{"compound": "Sc₂HfZrP₄", "space_group": "#10", "method": "DFT (r2SCAN)", "elastic shear modulus [GPa]": 80.1, "E [GPa]": 198, "Poisson's ratio σ": 0.23, "theoretical density [g/cm³]": 5.45, "bulk modulus [GPa]": 123, "A_U": 0.65}